At the PBEsol (partly with r²SCAN force constants) + T-matrix and Boltzmann transport level, Ce on Al's site in wurtzite AlN (space group P63mc) (neutral, 1 unpaired electron, 1e20 defects/cm³) (remark: the same calculation in r2SCAN missed its lab check; leaves out scattering by the defect's spin or reorientation; sensitive to a small gap between the defect's levels) shows an in-plane (⊥ c) lattice thermal conductivity at 300 K of 101 W/(m·K) and a lattice thermal conductivity along the c axis at 300 K of 104 W/(m·K).

According to HSE06 (partly with r²SCAN force constants) + T-matrix and Boltzmann transport, a Ru dopant on a C site in 4H-SiC (4H stacking, uncharged defect on the k site of the C sublattice, mean over directions) (remark: the same calculation in r2SCAN missed its lab check; rough, as it's largely extrapolated to long waves; from a small supercell, whose images affect the defect strongly; rough, as it relaxed to another structure than r2SCAN's; that move may be an artifact of one k-point) has a lattice thermal conductivity at 300 K for a defect concentration of 1 × 10²¹ cm⁻³ of 48.9 W/(m·K).

According to HSE06 (partly with r²SCAN force constants) + T-matrix and Boltzmann transport, O on Ge's site in zinc-blende GeSi (space group F-43m) (ordered model, charge -1, 1 unpaired electron, O relaxed off the site, like an interstitial beside a vacancy, no free-carrier scattering, 1e20 defects/cm³) (remark: the same calculation in r2SCAN missed its lab check on dopants that give free carriers; leaves out scattering by the defect's spin or reorientation; from a small supercell, whose images affect the defect strongly; the real, disordered material conducts heat much less well) has a phonon thermal conductivity at 300 K with the defect's mass mismatch but unchanged force constants of 89.6 W/(m·K) and a lattice thermal conductivity κ_L at 300 K including only the force-constant perturbation of the defect of 32.4 W/(m·K).

At the HSE06 (partly with r²SCAN force constants) + T-matrix and Boltzmann transport level, a B interstitial in ZnInGaO4 (space group R3m, #160) (orientationally averaged, ordered configuration, +3 charge state, without scattering by free carriers) (remark: the same calculation in r2SCAN missed its lab check on dopants that give free carriers; the defect's scattering is probably a little low; rough, as it's largely extrapolated to long waves; the real, disordered material conducts heat much less well) shows a lattice thermal conductivity at 300 K for a defect concentration of 1 × 10²¹ cm⁻³ of 6.26 W/(m·K).

According to r²SCAN + T-matrix and Boltzmann transport, a Mg dopant on a Hf site in monoclinic HfO2 (charge +1, 1 unpaired electron, no free-carrier scattering, 1e20 defects/cm³, axes a < b < c) (remark: this method missed its lab check on dopants that give free carriers; the defect's scattering is probably a little low; leaves out scattering by the defect's spin or reorientation; the host's anharmonic force constants fit less well than usual; rough, as a distortion around the defect is nearly unstable) has a lattice thermal conductivity κ_lat in the [100] direction at 300 K of 8.90 W/(m·K), a lattice contribution to the thermal conductivity along [010] at 300 K of 9.23 W/(m·K) and a lattice thermal conductivity κ_L along c* at 300 K of 7.74 W/(m·K).

According to PBEsol (partly with r²SCAN force constants) + T-matrix and Boltzmann transport, the oxygen monovacancy (V_O) in m-ZrO2 (fourfold-coordinated O site, neutral, directionally averaged) (remark: the same calculation in r2SCAN missed its lab check; the host's anharmonic force constants fit less well than usual; a lower structure may have been missed; this charge state may not be the stable one) has a lattice thermal conductivity at 300 K for a defect concentration of 1 × 10¹⁷ cm⁻³ of 10.7 W/(m·K), a κ_L at 300 K with 1 × 10¹⁸ defects/cm³ of 10.7 W/(m·K), a lattice thermal conductivity κ_l (300 K, 1e19 defects/cm³) of 10.7 W/(m·K), a κ_latt(300 K) at a defect concentration of 1×10²⁰ cm⁻³ of 10.3 W/(m·K) and a lattice thermal conductivity at 300 K for a defect concentration of 1 × 10²¹ cm⁻³ of 7.89 W/(m·K).

At the PBEsol (partly with r²SCAN force constants) + T-matrix and Boltzmann transport level, a K dopant on a Ga site in β-Ga2O3 (octahedrally coordinated Ga site, q = -2, defect density 1e20 cm⁻³, without phonon-carrier scattering, orientation-averaged) (remark: the same calculation in r2SCAN missed its lab check on dopants that give free carriers; the defect's scattering is probably a little low) shows a lattice contribution to thermal conductivity at 300 K including boundary scattering with L_b = 20 nm of 4.87 W/(m·K), a lattice contribution to thermal conductivity at 300 K including boundary scattering with L_b = 100 nm of 7.36 W/(m·K) and a lattice contribution to thermal conductivity at 300 K including boundary scattering with L_b = 1000 nm of 10.8 W/(m·K).

At the PBEsol (partly with r²SCAN force constants) + T-matrix and Boltzmann transport level, a Si dopant on an O site in bixbyite In2O3 (space group Ia-3, #206) (q = +4, Si displaced from the lattice site on relaxation, similar to a vacancy–interstitial complex, without phonon–carrier scattering) (remark: the same calculation in r2SCAN missed its lab check on dopants that give free carriers; the defect's scattering is probably a little low; rough, as it's largely extrapolated to long waves) shows a lattice thermal conductivity at 300 K for a defect concentration of 1 × 10²¹ cm⁻³ of 2.73 W/(m·K).